Computed values

We ran PET-MAD-S 1.6+D3(BJ) (machine-learned potential) on AuBiBr4 in Cmmm, no. 65 (remark: without LO-TO splitting) and found that its top optical phonon is 184 cm-1.